Relaxed structures from a DFT study of Ga on Hf's site near the interface of amorphous HfO2 on amorphous InGa3Zn2O8

They can include metastable forms and reference structures, such as a clean host or a free molecule. Learned potentials proposed many of the starting structures, and made any amorphous part.

A periodic cell (Ga31Hf39In10O160Zn20, net moment 1 μB), relaxed in HSE06:
260
Lattice="11 0 0 0 11 0 0 0 25.96" pbc="T T T"
O 6.27 8.374 0.018
Ga 0.823 4.829 0.21
O 0.598 1.325 0.389
Ga 1.794 9.33 0.57
O 4.492 5.734 0.728
O 4.284 10.976 0.661
O 0.535 8.014 0.796
O 3.442 8.449 0.916
Zn 4.746 1.884 0.996
O 10.243 5.823 0.962
In 9.7 2.429 1.099
O 7.678 9.958 1.321
Zn 7.259 0.85 1.708
O 1.815 5.503 1.672
O 7.176 5.854 1.725
Zn 7.075 7.963 1.796
In 9.755 9.822 1.843
O 1.002 10.35 1.933
Ga 1.379 1.292 2.131
O 6.21 2.606 2.148
Zn 5.721 4.562 2.13
Ga 4.498 9.768 2.095
O 3.133 2.019 2.171
Ga 0.499 6.767 2.265
O 9.034 7.795 2.343
O 0.577 3.035 2.376
O 9.326 0.859 2.471
In 3.455 6.765 2.458
O 8.876 3.714 2.553
Ga 8.887 5.596 2.556
Zn 2.62 3.837 2.692
O 5.226 8.076 2.853
O 5.761 0.048 2.994
O 1.7 7.854 3.142
O 4.224 4.907 3.358
O 3.321 10.171 3.45
Zn 7.556 2.844 3.648
O 10.589 5.787 3.551
Zn 4.034 1.006 3.702
Ga 1.49 9.665 3.718
Ga 0.175 4.07 3.883
O 10.288 9.658 3.983
O 1.169 0.762 4.057
O 8.196 6.06 4.318
In 10.094 0.8 4.51
In 9.064 7.963 4.5
Ga 6.763 10.672 4.469
O 1.904 4.285 4.553
Ga 5.481 7.873 4.694
O 7.116 8.905 4.664
O 3.499 6.906 4.845
O 8.033 1.009 4.923
O 10.271 2.955 5.024
O 6.594 3.607 5.075
Ga 3.47 5.061 5.146
O 3.679 1.988 5.255
Ga 7.254 5.194 5.605
O 1.622 9.331 5.568
O 5.933 6.452 5.726
O 5.899 0.286 5.961
In 1.907 1.267 6.013
Ga 2.789 8.059 6.067
Zn 5.075 2.908 6.163
O 4.598 8.724 6.276
O 9.756 7.93 6.449
O 10.84 0.367 6.561
Zn 0.039 9.357 6.702
Ga 7.485 1.163 6.768
Ga 10.472 3.424 6.784
O 4.083 4.549 6.814
Ga 4.781 10.396 7.072
O 10.636 5.186 7.153
O 1.072 2.661 7.33
O 8.029 5.153 7.308
O 3.088 0.054 7.359
Zn 5.688 7.3 7.394
O 6.334 2.368 7.556
O 9.116 2.383 7.568
Ga 9.204 6.59 7.583
O 2.127 7.438 7.654
O 8.375 10.798 7.73
Ga 9.942 0.738 8.208
Zn 1.02 5.902 8.17
O 7.435 7.643 8.212
O 0.555 9.813 8.62
O 5.837 10.35 8.551
Ga 4.292 4.708 8.727
In 7.712 3.587 8.819
Ga 7.547 9.432 8.788
O 4.613 6.722 8.881
Ga 2.298 10.412 8.893
Zn 1.853 2.672 9.012
O 10.329 6.833 9.14
Zn 5.61 1.453 9.151
O 3.84 2.929 9.156
Ga 2.923 7.446 9.383
O 6.062 4.703 9.507
O 2.469 5.491 9.515
O 3.534 9.223 9.559
O 7.376 1.821 9.87
O 9.085 9.173 9.924
O 2.058 0.835 9.983
O 10.085 1.096 10.027
Ga 10.876 8.715 9.96
In 6.425 6.694 10.129
O 6.565 8.907 10.486
O 8.989 4.152 10.569
Ga 9.71 5.878 10.615
O 1.446 7.801 10.571
Ga 4.954 9.894 10.65
O 4.92 0.71 10.749
O 1.302 3.225 10.787
Ga 8.448 1.032 11.037
In 3.469 2.096 11.148
O 8.259 6.795 11.149
Zn 0.601 0.44 11.16
Ga 1.984 4.955 11.296
O 0.139 5.38 11.645
Ga 8.159 8.78 11.577
O 3.595 4.113 11.773
O 0.193 9.625 11.754
O 5.28 6.7 11.872
In 10.533 3.168 12.005
O 8.449 10.569 12.087
Zn 7.922 4.146 12.332
O 4.551 9.377 12.359
O 8.35 2.181 12.543
Ga 4.866 5.113 12.542
Ga 1.189 8.155 12.467
O 2.151 6.413 12.83
O 2.966 1.089 12.877
O 0.104 1.319 12.866
O 6.258 4.11 13.166
Zn 5.8 8.149 13.184
O 7.692 8.269 13.274
Zn 9.99 10.559 13.333
O 10.643 7.499 13.351
O 1.144 3.727 13.515
O 9.496 4.522 13.572
Zn 3.51 10.312 13.557
Hf 0.276 5.623 13.807
Hf 1.724 1.961 14.128
O 2.156 8.72 14.053
Ga 7.676 1.514 14.171
O 4.298 5.353 14.356
Zn 8.995 7.631 14.491
Hf 3.178 7.005 14.687
O 8.529 0.035 14.818
O 5.96 1.988 14.853
O 4.944 8.018 14.961
O 0.096 10.466 15.009
Hf 5.523 3.992 15.155
O 8.843 2.469 15.319
O 1.665 5.776 15.337
O 3.283 2.728 15.44
O 5.635 10.396 15.423
O 3.014 10.932 15.364
O 10.126 6.062 15.557
O 7.121 5.08 15.699
Hf 9.043 4.365 15.793
O 0.724 1.829 15.875
Hf 9.902 0.835 16.101
Hf 4.52 1.076 16.127
O 7.984 7.914 16.129
Hf 1.48 9.502 16.077
O 2.684 7.752 16.594
Hf 6.142 8.675 16.57
O 10.992 8.127 16.771
O 10.945 4.072 16.919
Hf 0.701 6.231 17.072
Hf 1.837 3.02 17.164
O 5.36 3.86 17.157
O 5.417 7.028 17.539
O 9.968 10.375 17.534
O 5.843 1.076 17.639
O 8.449 4.282 17.7
Hf 9.121 8.468 17.763
O 2.09 10.218 17.796
O 3.432 1.838 17.851
O 9.506 1.804 17.91
Hf 6.785 5.5 17.905
O 2.134 4.862 18.015
O 7.423 9.614 17.951
O 4.922 9.52 18.106
Hf 3.599 8.005 18.482
O 1.034 1.962 18.659
O 8.161 6.809 18.683
Hf 5.21 2.733 18.889
Hf 10.08 3.602 18.86
O 10.709 5.725 18.854
O 1.597 7.489 18.991
Hf 9.939 0.389 19.29
Hf 2.554 0.503 19.312
Hf 6.306 10.823 19.257
O 6.064 4.626 19.538
O 10.083 8.382 19.567
O 3.788 6.395 19.705
O 6.853 2.001 19.823
O 4.521 0.886 19.988
Hf 1.716 5.607 19.953
O 3.113 9.385 20.099
O 8.266 10.739 20.148
O 0.688 10.76 20.109
O 8.822 4.465 20.215
O 0.642 3.931 20.379
Hf 9.412 6.446 20.426
O 9.801 2.057 20.477
O 4.089 3.399 20.463
Hf 0.904 8.755 20.542
O 6.07 9.704 21.002
O 2.274 1.571 21.175
Hf 4.676 5.272 21.247
Hf 7.55 3.247 21.261
O 0.363 6.765 21.263
O 8.021 7.648 21.324
Hf 0.485 2.294 21.552
O 2.597 5.568 21.773
Hf 8.055 9.579 21.842
Hf 4.283 9.012 21.889
O 10.238 9.475 21.931
Hf 4.125 1.976 22.038
O 6.583 4.874 22.026
O 5.233 7.149 22.028
O 2.215 8.411 22.178
O 9.089 5.665 22.432
O 6.15 2.13 22.498
O 4.143 10.932 22.531
O 8.619 2.819 22.935
O 4.178 3.954 22.93
Hf 7.205 6.638 22.948
Hf 1.576 6.731 23.105
O 0.406 3.462 23.154
O 0.374 0.922 23.254
O 7.2 8.656 23.524
O 8.64 10.722 23.505
Hf 10.625 10.131 23.756
Hf 9.586 4.379 23.892
O 3.117 1.689 24.036
O 0.255 8.173 23.96
O 4.25 8.906 24.018
Hf 7.05 2.186 24.393
O 3.071 6.356 24.415
O 0.271 5.77 24.53
O 5.768 5.949 24.478
Hf 3.885 10.84 24.572
O 6.038 0.286 24.666
Hf 1.217 2.177 24.677
O 8.479 6.478 24.708
Hf 4.098 4.478 24.819
O 1.897 10.259 24.969
O 7.979 3.891 25.081
Hf 7.467 9.95 25.166
O 5.373 2.987 25.401
Hf 10.152 7.339 25.416
Hf 4.618 7.443 25.366
O 10.624 3.484 25.54
O 2.286 3.812 25.481
O 9.574 9.389 25.527
Zn 7.173 5.46 25.826
O 8.164 1.263 25.876

A periodic cell (Ga31Hf39In10O160Zn20, charge +1), relaxed in HSE06:
260
Lattice="11 0 0 0 11 0 0 0 25.96" pbc="T T T"
O 6.262 8.384 0.015
Ga 0.826 4.839 0.204
O 0.599 1.337 0.392
Ga 1.793 9.347 0.568
O 4.495 5.742 0.73
O 4.288 10.98 0.667
O 0.504 8.057 0.824
O 3.435 8.453 0.915
Zn 4.747 1.889 0.995
O 10.252 5.838 0.962
In 9.706 2.429 1.1
O 7.689 9.951 1.319
Zn 7.265 0.841 1.714
O 1.816 5.511 1.673
O 7.179 5.856 1.727
Zn 7.074 7.963 1.788
In 9.766 9.809 1.839
O 1.018 10.366 1.943
Ga 1.385 1.297 2.131
Zn 5.706 4.573 2.095
Ga 4.501 9.768 2.094
O 3.138 2.024 2.182
O 6.202 2.615 2.16
Ga 0.5 6.773 2.269
O 0.585 3.035 2.39
In 3.457 6.767 2.449
O 9.024 7.787 2.36
O 9.334 0.851 2.471
O 8.886 3.716 2.562
Ga 8.891 5.601 2.554
Zn 2.618 3.845 2.697
O 5.228 8.074 2.853
O 5.773 0.045 3.004
O 1.708 7.851 3.155
O 4.229 4.909 3.368
O 3.335 10.164 3.462
Zn 7.544 2.86 3.635
O 10.593 5.788 3.555
Zn 4.038 1.005 3.695
Ga 1.502 9.665 3.719
Ga 0.177 4.072 3.891
O 10.297 9.647 3.989
O 1.174 0.756 4.072
O 8.205 6.045 4.334
In 10.096 0.79 4.498
In 9.063 7.957 4.504
Ga 6.763 10.656 4.481
O 1.909 4.287 4.571
Ga 5.481 7.852 4.692
O 7.11 8.888 4.692
O 8.04 0.988 4.933
O 3.513 6.914 4.859
O 10.287 2.94 5.034
O 6.644 3.558 5.142
Ga 3.476 5.066 5.152
O 3.689 1.951 5.276
Ga 7.266 5.182 5.617
O 1.642 9.347 5.581
O 5.92 6.415 5.719
O 5.914 0.272 5.991
In 1.911 1.232 6.018
Ga 2.8 8.067 6.074
Zn 5.072 2.897 6.159
O 4.611 8.72 6.307
O 9.769 7.916 6.457
O 10.828 0.349 6.576
Zn 0.048 9.347 6.697
Ga 7.487 1.173 6.759
Ga 10.491 3.393 6.789
O 4.077 4.523 6.83
Ga 4.787 10.395 7.095
O 10.657 5.157 7.156
O 8.04 5.154 7.327
O 3.097 0.049 7.396
O 1.083 2.624 7.358
Zn 5.681 7.279 7.379
O 6.323 2.36 7.588
O 9.108 2.375 7.577
Ga 9.254 6.557 7.572
O 2.151 7.422 7.661
O 8.347 10.802 7.746
Zn 1.067 5.862 8.141
Ga 9.93 0.719 8.204
O 7.415 7.64 8.206
O 0.583 9.77 8.626
O 5.808 10.389 8.621
Ga 4.297 4.676 8.736
In 7.735 3.59 8.823
Ga 7.559 9.419 8.778
O 4.629 6.702 8.887
Ga 2.31 10.376 8.915
Zn 1.875 2.603 9.03
O 10.358 6.795 9.147
Zn 5.566 1.521 9.177
O 3.897 2.845 9.182
Ga 2.95 7.417 9.385
O 6.067 4.677 9.514
O 2.501 5.425 9.488
O 3.551 9.203 9.61
O 7.334 1.823 9.901
Ga 10.906 8.644 9.942
O 9.112 9.142 9.882
O 2.075 0.786 10.029
O 10.061 1.075 10.024
In 6.454 6.675 10.095
O 6.595 8.883 10.483
O 9.009 4.109 10.564
Ga 9.74 5.827 10.617
O 1.489 7.738 10.574
Ga 5.009 9.891 10.602
O 4.965 0.724 10.8
O 1.375 3.177 10.816
Ga 8.436 1.019 11.047
Zn 0.567 0.36 11.139
O 8.287 6.766 11.133
In 3.437 2.08 11.218
Ga 2.016 4.944 11.292
Ga 8.222 8.746 11.53
O 0.171 5.325 11.642
O 3.65 4.122 11.713
O 0.177 9.547 11.719
O 5.279 6.72 11.843
In 10.592 3.124 12.061
O 8.461 10.53 12.062
Zn 7.956 4.109 12.339
O 4.695 9.455 12.401
Ga 4.886 5.119 12.541
Ga 1.222 8.139 12.474
O 8.342 2.141 12.555
O 0.146 1.248 12.846
O 2.17 6.384 12.834
O 3.106 1.027 12.954
Zn 5.864 8.083 13.146
O 6.292 4.145 13.162
O 7.753 8.236 13.238
O 10.698 7.465 13.375
Zn 9.947 10.557 13.35
O 1.17 3.649 13.547
O 9.527 4.476 13.564
Hf 0.307 5.568 13.82
Zn 3.771 10.335 13.775
O 2.239 8.735 14.031
Ga 7.62 1.513 14.188
Hf 1.743 1.83 14.195
O 4.245 5.282 14.321
Zn 9.052 7.635 14.532
Hf 3.185 6.977 14.691
O 8.475 0.033 14.81
O 5.914 2.01 14.846
O 5.027 7.827 14.876
O 0.025 10.447 14.999
Hf 5.521 4.006 15.157
O 2.765 0.076 15.328
O 8.771 2.474 15.331
O 5.288 10.374 15.346
O 1.659 5.77 15.36
O 3.232 2.709 15.469
O 10.103 6.057 15.537
O 7.109 5.118 15.686
Hf 9.016 4.365 15.809
O 0.648 1.839 15.89
Hf 9.846 0.843 16.109
Hf 4.526 1.058 16.141
O 7.95 8.02 16.079
Hf 1.425 9.488 16.058
Hf 6.071 8.82 16.481
O 2.702 7.803 16.557
O 10.954 8.128 16.755
O 10.911 4.087 16.922
O 5.328 3.919 17.145
Hf 0.658 6.227 17.082
Hf 1.81 3.016 17.167
O 5.402 7.14 17.499
O 9.952 10.393 17.538
O 5.845 1.137 17.633
O 8.41 4.322 17.703
Hf 9.056 8.505 17.754
O 2.081 10.239 17.752
O 9.465 1.827 17.909
O 3.412 1.861 17.879
Hf 6.744 5.572 17.876
O 7.373 9.663 17.922
O 2.105 4.864 18.011
O 4.88 9.607 18.072
Hf 3.59 8.048 18.462
O 0.995 1.949 18.66
O 8.136 6.847 18.662
Hf 5.195 2.785 18.882
Hf 10.044 3.624 18.866
O 10.682 5.737 18.855
O 1.581 7.503 18.957
Hf 9.942 0.421 19.287
Hf 2.553 0.518 19.319
Hf 6.298 10.873 19.262
O 6.016 4.701 19.504
O 10.064 8.393 19.551
O 3.776 6.437 19.688
O 6.838 2.046 19.824
Hf 1.71 5.625 19.943
O 4.521 0.916 19.994
O 3.099 9.415 20.075
O 0.685 10.763 20.095
O 8.261 10.762 20.135
O 8.796 4.491 20.214
O 0.63 3.948 20.366
Hf 9.398 6.468 20.423
O 9.784 2.083 20.486
O 4.081 3.424 20.46
Hf 0.883 8.763 20.525
O 6.061 9.723 20.984
O 2.269 1.588 21.165
Hf 4.676 5.301 21.226
Hf 7.558 3.252 21.282
O 0.353 6.777 21.251
O 8.005 7.662 21.316
Hf 0.481 2.319 21.549
O 2.595 5.584 21.758
Hf 8.044 9.595 21.831
Hf 4.274 9.027 21.881
O 10.229 9.48 21.922
Hf 4.126 1.994 22.032
O 6.58 4.887 22.008
O 5.229 7.168 22.024
O 2.214 8.419 22.153
O 9.084 5.679 22.433
O 6.152 2.143 22.506
O 4.141 10.946 22.526
O 8.626 2.825 22.949
O 4.178 3.971 22.92
Hf 7.199 6.65 22.945
Hf 1.578 6.744 23.095
O 0.371 0.935 23.247
O 0.409 3.478 23.153
O 7.191 8.669 23.515
O 8.632 10.734 23.495
Hf 10.617 10.144 23.743
Hf 9.587 4.394 23.896
O 3.12 1.705 24.032
O 0.27 8.191 23.959
O 4.244 8.918 24.01
Hf 7.051 2.196 24.403
O 3.067 6.364 24.41
O 0.273 5.785 24.526
O 5.766 5.96 24.474
Hf 3.889 10.855 24.568
O 6.039 0.297 24.671
Hf 1.218 2.183 24.674
O 8.48 6.503 24.708
Hf 4.097 4.484 24.806
O 1.903 10.28 24.972
O 7.977 3.91 25.08
Hf 7.466 9.952 25.16
O 5.372 2.998 25.408
Hf 10.158 7.351 25.408
Hf 4.612 7.454 25.356
O 10.625 3.495 25.542
O 2.286 3.82 25.479
O 9.57 9.399 25.511
Zn 7.175 5.481 25.822
O 8.162 1.278 25.889

A periodic cell (Ga30Hf40In10O160Zn20), relaxed in r2SCAN:
260
Lattice="11 0 0 0 11 0 0 0 25.96" pbc="T T T"
O 6.314 8.392 0.009
Ga 0.883 4.852 0.198
O 0.632 1.329 0.366
Ga 1.829 9.355 0.556
O 4.53 5.749 0.734
O 4.299 10.993 0.658
O 0.574 8.034 0.806
O 10.289 5.839 0.948
O 3.471 8.466 0.912
Zn 4.778 1.895 0.991
In 9.731 2.454 1.089
O 7.706 9.968 1.333
Zn 7.29 0.864 1.728
O 1.847 5.514 1.684
O 7.191 5.877 1.723
Zn 7.095 7.982 1.796
In 9.791 9.829 1.838
O 1.037 10.367 1.931
Ga 1.401 1.303 2.12
O 6.235 2.626 2.139
Zn 5.729 4.579 2.103
Ga 4.517 9.785 2.096
O 3.158 2.031 2.166
Ga 0.519 6.78 2.272
O 9.052 7.788 2.345
O 0.59 3.043 2.369
O 9.341 0.879 2.474
In 3.478 6.778 2.463
O 8.905 3.739 2.559
Ga 8.9 5.626 2.554
Zn 2.638 3.845 2.69
O 5.247 8.09 2.858
O 5.777 0.07 2.989
O 1.713 7.872 3.16
O 4.242 4.907 3.366
O 3.346 10.179 3.469
Zn 7.569 2.877 3.64
O 10.599 5.808 3.562
Zn 4.054 1.021 3.703
Ga 1.505 9.684 3.729
Ga 0.162 4.075 3.878
O 10.302 9.667 3.991
O 1.173 0.778 4.053
O 8.189 6.062 4.321
In 10.086 0.818 4.516
In 9.067 7.969 4.504
Ga 6.759 10.686 4.482
O 1.897 4.274 4.55
Ga 5.472 7.899 4.709
O 7.115 8.918 4.688
O 8.022 1.025 4.941
O 3.484 6.909 4.856
O 10.235 2.984 5.032
O 6.583 3.61 5.065
Ga 3.461 5.06 5.145
O 3.678 2.012 5.243
Ga 7.227 5.204 5.599
O 1.612 9.348 5.584
O 5.918 6.472 5.74
O 5.872 0.29 5.97
In 1.894 1.31 6.005
Zn 5.066 2.926 6.15
Ga 2.757 8.05 6.083
O 4.566 8.729 6.299
O 9.74 7.935 6.467
O 10.828 0.381 6.568
Zn 0.008 9.368 6.683
Ga 7.468 1.171 6.79
Ga 10.416 3.436 6.804
O 4.063 4.558 6.817
Ga 4.73 10.415 7.077
O 10.538 5.195 7.246
O 1.054 2.724 7.302
O 7.949 5.176 7.325
O 3.029 0.07 7.371
Zn 5.651 7.303 7.414
O 6.296 2.383 7.546
O 9.092 2.359 7.6
Ga 9.113 6.631 7.613
O 2.031 7.472 7.67
O 8.341 10.78 7.752
Ga 9.928 0.684 8.242
Zn 0.94 5.92 8.211
O 7.413 7.676 8.227
O 5.773 10.379 8.571
Ga 4.221 4.711 8.727
O 0.392 9.864 8.655
In 7.658 3.603 8.821
Ga 7.457 9.463 8.832
O 4.539 6.729 8.873
Ga 2.192 10.402 8.877
Zn 1.771 2.696 9.004
Zn 5.504 1.498 9.133
O 3.764 2.92 9.126
O 10.206 6.924 9.196
Ga 2.844 7.452 9.4
O 5.973 4.685 9.522
O 2.377 5.518 9.542
O 3.445 9.231 9.545
O 7.264 1.853 9.874
O 1.96 0.83 9.967
Ga 10.712 8.724 9.993
O 9.983 1.054 10.09
In 6.353 6.667 10.146
O 8.939 9.364 10.114
O 6.423 8.855 10.479
O 8.847 4.185 10.583
O 1.342 7.877 10.574
Ga 4.859 9.903 10.65
O 4.843 0.717 10.737
Ga 9.583 5.898 10.664
O 1.198 3.219 10.763
Ga 8.313 0.993 11.011
In 3.38 2.086 11.138
Zn 0.554 0.439 11.183
O 8.168 6.875 11.193
Ga 1.885 4.94 11.33
O 0.02 5.37 11.65
O 3.513 4.09 11.739
Ga 7.943 8.848 11.674
O 0.06 9.622 11.834
O 5.205 6.629 11.888
In 10.437 3.072 12.007
O 7.694 10.724 12.209
Zn 7.807 3.982 12.359
O 4.466 9.357 12.357
O 8.448 2.095 12.525
Ga 4.83 5.015 12.538
Ga 1.134 8.095 12.47
O 2.071 6.37 12.781
O 2.948 1.083 12.891
O 0.133 1.252 12.919
O 6.131 3.903 13.163
Zn 5.677 8.071 13.163
O 1.087 3.712 13.443
O 10.581 7.471 13.393
O 7.581 8.283 13.368
Zn 10.303 10.432 13.44
O 9.404 4.394 13.588
Zn 3.425 10.29 13.566
Hf 0.158 5.552 13.808
O 2.117 8.673 14.024
Hf 7.409 0.858 14.052
Hf 1.78 2.016 14.172
O 4.219 5.279 14.316
Zn 8.971 7.609 14.51
Hf 3.127 6.936 14.649
O 8.826 10.708 14.737
O 5.722 1.881 14.91
O 4.9 7.909 14.937
O 0.265 10.498 15.118
Hf 5.287 3.824 15.203
O 6.138 10.476 15.206
O 8.571 2.179 15.281
O 1.58 5.737 15.279
O 3.022 10.882 15.385
O 3.163 2.892 15.47
O 7.03 4.937 15.643
O 10.002 5.907 15.562
Hf 8.877 4.172 15.722
O 0.697 1.872 15.87
Hf 9.954 0.823 16.096
Hf 1.537 9.428 16.143
O 8.014 7.867 16.151
Hf 4.732 0.586 16.266
Hf 6.181 8.737 16.346
O 2.672 7.66 16.57
O 10.948 8.068 16.766
O 10.955 4.024 16.945
Hf 0.61 6.143 17.012
Hf 1.888 2.979 17.188
O 5.276 3.979 17.2
O 4.733 9.771 17.444
O 9.96 10.383 17.547
O 5.469 7.196 17.59
O 6.045 1.165 17.705
O 8.426 4.291 17.675
Hf 6.771 5.569 17.841
Hf 9.081 8.481 17.804
O 3.513 1.772 17.857
O 9.559 1.837 17.875
O 2.104 10.099 17.888
O 2.143 4.853 17.974
O 7.342 9.591 18.006
Hf 3.652 8.086 18.393
O 1.063 1.789 18.658
O 8.188 6.809 18.702
Hf 10.078 3.641 18.839
Hf 5.279 2.781 18.865
O 10.739 5.752 18.86
O 1.678 7.555 19.033
Hf 6.564 0.006 19.345
Hf 2.701 0.472 19.335
Hf 10.169 0.461 19.251
O 6.114 4.706 19.504
O 3.841 6.414 19.63
O 10.107 8.391 19.584
O 6.98 2.086 19.851
Hf 1.793 5.647 19.897
O 4.679 0.929 20.006
O 3.468 9.432 20.007
O 8.862 4.495 20.212
O 0.829 10.735 20.188
O 8.469 10.811 20.159
O 0.743 3.929 20.299
O 4.163 3.426 20.445
Hf 9.447 6.457 20.431
O 9.888 2.097 20.472
Hf 0.901 8.739 20.547
O 6.223 9.786 20.999
O 2.382 1.586 21.144
Hf 4.74 5.318 21.179
Hf 7.645 3.29 21.316
O 0.397 6.754 21.279
O 8.088 7.676 21.341
Hf 0.591 2.339 21.519
O 2.67 5.591 21.73
Hf 4.416 9.048 21.849
Hf 8.175 9.614 21.854
Hf 4.215 2.011 22.032
O 6.63 4.899 22.02
O 5.319 7.183 21.996
O 10.317 9.458 21.97
O 2.322 8.427 22.085
O 9.122 5.654 22.436
O 6.231 2.147 22.514
O 4.233 10.959 22.521
O 4.24 3.98 22.912
O 8.702 2.819 22.975
Hf 7.257 6.663 22.95
O 0.481 3.495 23.13
Hf 1.661 6.759 23.07
O 0.454 0.946 23.225
O 7.26 8.694 23.521
O 8.721 10.759 23.519
Hf 10.721 10.164 23.779
Hf 9.653 4.398 23.905
O 3.182 1.711 24.027
O 0.371 8.204 23.97
O 4.297 8.916 24.009
Hf 7.11 2.199 24.414
O 3.13 6.365 24.396
O 0.339 5.79 24.507
O 5.822 5.969 24.477
Hf 3.939 10.852 24.556
O 6.084 0.3 24.677
Hf 1.277 2.192 24.661
O 8.532 6.509 24.711
Hf 4.157 4.489 24.8
O 1.925 10.285 24.947
O 8.045 3.908 25.113
Hf 7.524 9.971 25.167
O 5.43 3.001 25.403
Hf 10.222 7.355 25.396
Hf 4.66 7.461 25.365
O 10.692 3.5 25.533
O 2.346 3.828 25.48
O 9.636 9.408 25.531
Zn 7.222 5.483 25.827
O 8.212 1.258 25.888
